DFT results

Bi1 K3 O4 (1 1 0) (space group P-1), 7.6 Å thin film by HISS+SOC => E_vac − E_CBM 2.30 eV
Au5 Co1 Sn2 (space group Pm) by DFT (PBEsol) => DOS within ~0.4 eV of EF 0.602 states/eV per atom, spin polarisation of the electronic states near the Fermi level -23.69 %, maximum local spin moment 0.718 Bohr magnetons
Hg4 S5 Zn1 (1 0 0) (space group I-4m2), 4.1 Å thin film by SevenNet-0+D3(BJ) (machine-learned potential) => surface energy per unit area 0.30 J m⁻²
C1 N1 Zr2 (space group P3m1) by DFT (PBEsol) => DOS within ~0.4 eV of EF 0.255 states/eV per atom
C1 Hf3 N2 Nb1 (space group I4mm), W_{Hf} (4-fold site), 1 out of 15 by DFT (PBEsol) => DOS within ~0.4 eV of EF 0.404 states/eV per atom
In1 Se3 Y1 (space group P2_1/m) by PET-OMat-S (machine-learned potential) => V/N 32.3 Å³/atom
Pb7 S5 Se2 (space group C2/m), Au_{Pb} (site 4 of 4), 1 out of 21 by hybrid DFT (HSE06) => substitution energy 2.18 eV
Y2CN2O2 (space group P63/mmc), B substituting for C, 1 in 6 by SevenNet-l3i5 (machine-learned potential) => substitution energy 0.22 eV
Nb6 S8 Sn1 (space group P-3) by hybrid DFT (HSE06) => DOS within ~0.4 eV of EF 0.188 states/eV per atom
Hf1 Se8 Sn1 Ta2 (space group P2/m), Ta_{i} (q = 0), periodic cell with 36 atoms by HISS => DOS within ~0.4 eV of EF 0.188 states/eV per atom
Cr1 O6 Sr2 Ti1 (space group Fm-3m), V_{Ti} (q = 0), periodic cell with 40 atoms by DFT (r2SCAN) => DOS within ~0.4 eV of EF 0.138 states/eV per atom, spin polarisation of the electronic states near the Fermi level 99.61 %, total magnetic moment per cell 4.001 Bohr magnetons, maximum local spin moment 1.779 Bohr magnetons
Ca6 S5 (space group C2/m), Sb_{S} (site 3 of 3), 1 out of 15 by DFT (r2SCAN) => substitution energy 2.97 eV